Simulation summary

r2SCAN+D3(BJ) predicts that C<sub>14</sub>H<sub>8</sub>ClNO<sub>2</sub> [P2<sub>1</sub>2<sub>1</sub>2<sub>1</sub>, no. 19] (under 3 GPa) has a longest Cl bond length in the first coordination shell of 1.724 angstrom and a ΔV/V of -13.86 %.
r2SCAN+D3(BJ) gives C2Cl4N3P [Cmcm] (at 4 GPa) a longest Cl bond length in the first coordination shell of 1.958 angstrom and a ΔV/V of -15.76 %.
r2SCAN+D3(BJ) gives C<sub>6</sub>H<sub>8</sub>Cl<sub>6</sub>Cu<sub>2</sub>N<sub>4</sub> [P-1, no. 2] (under biaxial strain of -0.8% in the (001) plane) (remark: not the ground state) a longest Cl bond length in the first coordination shell of 2.667 angstrom and an ε<sub>zz</sub> (z normal to the (001) plane) of 0.599 %.
r2SCAN+D3(BJ) gives C12H16Cl2AuN4O2 [P-1] (-1.6% biaxial strain in the (001) plane) a longest Cl bond length in the first coordination shell of 2.661 angstrom and an ε<sub>zz</sub> (z normal to the (001) plane) of 1.211 %.
PBEsol predicts that LiSn<sub>2</sub>Cl<sub>5</sub> [P1, no. 1] (under biaxial strain of +1% in the (001) plane) has a longest Cl bond length in the first coordination shell of 3.095 angstrom and an ε<sub>zz</sub> (z normal to the (001) plane) of -0.398 %.
HSE06+D3 predicts that C<sub>6</sub>H<sub>10</sub>Cl<sub>4</sub>N<sub>4</sub>Pt [P-1, no. 2] (under 2 GPa) has a longest Cl bond length in the first coordination shell of 2.292 angstrom and a ΔV/V of -11.03 %.
r2SCAN+D3(BJ) gives C<sub>8</sub>H<sub>12</sub>Cl<sub>4</sub>N<sub>4</sub>O<sub>2</sub>V<sub>2</sub> [P-1, no. 2] (under 2 GPa) a longest Cl bond length in the first coordination shell of 2.397 angstrom and a ΔV/V of -11.82 %.
HSE06 gives Zn<sub>2</sub>OCl<sub>2</sub> [Fddd, no. 70] (+1.5% [001] uniaxial strain) a longest Cl bond length in the first coordination shell of 2.447 angstrom and an average Poisson strain of -0.870 %.
HSE06 predicts that K<sub>2</sub>PbCl<sub>4</sub> [C2/m, no. 12] (under biaxial strain of +0.8% in the (001) plane) has a longest Cl bond length in the first coordination shell of 3.309 angstrom and an ε<sub>zz</sub> (z normal to the (001) plane) of -0.573 %.
HSE06+D3 gives C<sub>3</sub>H<sub>9</sub>ClSi [P2<sub>1</sub>/m, no. 11] (under 1.5 GPa) a longest Cl bond length in the first coordination shell of 2.097 angstrom and a ΔV/V of -12.47 %.
rev-vdW-DF2 gives CrSCl [Pmmn, no. 59] (under biaxial strain of -0.5% in the (001) plane) a longest Cl bond length in the first coordination shell of 2.358 angstrom and an ε<sub>zz</sub> (z normal to the (001) plane) of 0.542 %.
HSE06+D3 gives Si<sub>2</sub>HCl<sub>5</sub> [P2<sub>1</sub>/c, no. 14] (+2.4% [001] uniaxial strain) a longest Cl bond length in the first coordination shell of 2.038 angstrom.
r2SCAN+rVV10 predicts that Ge<sub>4</sub>Zn<sub>2</sub>O<sub>4</sub>Br<sub>3</sub>Cl [P1, no. 1] (under 2 GPa) has a longest Cl bond length in the first coordination shell of 2.442 angstrom and a ΔV/V of -5.412 %.